Task: estimate the DFT-HSE06 result for C on Si's site next to S on O's site in α-quartz SiO2 [P3221] (charge -1, spin 1/2, about C1 symmetry, nucleus: S with 1 Si at 1.97 Å, part of the defect, 3.05 Å from the atom with the most spin) (remark: a lower, rearranged state exists; the isotropic part lacks core polarization).
Answer: isotropic component of the sulfur-33 hyperfine interaction 7.46 MHz and dipolar part T of the ³³S hyperfine tensor (A∥ = A_iso + 2T) 0.53 MHz